An ultrathin sheet of Ni₂AsSe₂ (two layers, parallel, Se over Se) was studied in HSE06+D3(BJ), where its density of states within about 0.2 eV of the Fermi level equals 0.286 states/eV per atom.
Within HSE06+D3(BJ), an ultrathin sheet of BiHfTe (two layers, turned 180°, Te over Hf) is found to have a density of states within about 0.2 eV of the Fermi level of 0.358 states/eV per atom.
Within DFT (LDA), an ultrathin sheet of Ti₂PSe₂ (two layers, parallel, Se over P) is found to have a density of states within about 0.2 eV of the Fermi level of 0.417 states/eV per atom.
Within vdW-DF2, an ultrathin sheet of NiTe (two layers, parallel, Te over Ni) is found to have a density of states within about 0.2 eV of the Fermi level of 0.990 states/eV per atom and a binding energy of the two layers of 0.393 J/m².
An ultrathin sheet of InSb₂Se was studied in r2SCAN+D4, where its density of states within about 0.2 eV of the Fermi level equals 0.582 states/eV per atom.
Within rVV10, an ultrathin sheet of Ni₃GeTe₂ (two layers, parallel, Te over Ge) is found to have a density of states within about 0.2 eV of the Fermi level of 0.644 states/eV per atom and a binding energy of the two layers of 0.532 J/m².
Within r2SCAN+rVV10, an ultrathin sheet of NbSeTe (two layers, turned 180°, Se over Nb) is found to have a density of states within about 0.2 eV of the Fermi level of 0.986 states/eV per atom.
An ultrathin sheet of SnNi₂Te₂ (two layers, turned 180°, Te over Te) was studied in r2SCAN+rVV10, where its density of states within about 0.2 eV of the Fermi level equals 0.604 states/eV per atom.
Within BEEF-vdW, an ultrathin sheet of SnAsSe₃ (two layers, parallel, Se over Se) is found to have a density of states within about 0.2 eV of the Fermi level of 0.605 states/eV per atom and a binding energy of the two layers of 0.168 J/m².
An ultrathin sheet of MnSeTe (two layers, turned 180°, Se over Se) was studied in hybrid DFT (HSE06), where its density of states within about 0.2 eV of the Fermi level equals 0.263 states/eV per atom, its spin polarisation near the Fermi level equals 75.52 % and its largest spin moment on one atom equals 3.910 μB.
Within hybrid DFT (HSE06), an ultrathin sheet of SnPbSe₂ (two layers, parallel, Pb over Sn) is found to have a density of states within about 0.2 eV of the Fermi level of 0.248 states/eV per atom.
An ultrathin sheet of TaSe₂ (two layers, parallel, Se over a deeper Se) was studied in r2SCAN+D3(BJ), where its density of states within about 0.2 eV of the Fermi level equals 0.548 states/eV per atom and its binding energy of the two layers equals 0.458 J/m².
Within TASK, a sheet of SnZnS2 (two layers, turned 180°, S over S) is found to have a density of states within about 0.2 eV of the Fermi level of 0.219 states/eV per atom.
An ultrathin sheet of In₂O (two layers, turned 180°, In over In) was studied in r2SCAN+D4, where its density of states within about 0.2 eV of the Fermi level equals 0.114 states/eV per atom.
Within mTASK, an ultrathin sheet of SnGeTe₂ (two layers, parallel, Sn over a deeper Te) is found to have a density of states within about 0.2 eV of the Fermi level of 0.166 states/eV per atom.
An ultrathin sheet of InSb₂Te₄ (two layers, parallel, Te over Sb) was studied in DFT (LDA) (remark: doubtful), where its density of states within about 0.2 eV of the Fermi level equals 0.489 states/eV per atom.
Within DFT (LDA), an ultrathin sheet of CoSe (two layers, turned 180°, Se over Se) is found to have a density of states within about 0.2 eV of the Fermi level of 0.979 states/eV per atom and a binding energy of the two layers of 0.235 J/m².
Within DFT (LDA), a sheet of Mn2Ga2Se5 (two layers, turned 180°, Se over a deeper Se) is found to have a density of states within about 0.2 eV of the Fermi level of 0.311 states/eV per atom and a largest spin moment on one atom of 4.072 μB.
An ultrathin sheet of TaS₂ was studied in DFT (LDA), where its density of states within about 0.2 eV of the Fermi level equals 0.792 states/eV per atom.
Within SOGGA, an ultrathin sheet of Mn₂SSe₂ (two layers, turned 180°, Se over S) is found to have a density of states within about 0.2 eV of the Fermi level of 0.445 states/eV per atom, a spin polarisation near the Fermi level of 28.82 % and a largest spin moment on one atom of 3.743 μB.
An ultrathin sheet of GaNi₃Te₂ was studied in rMS-RPBEl, where its density of states within about 0.2 eV of the Fermi level equals 0.570 states/eV per atom.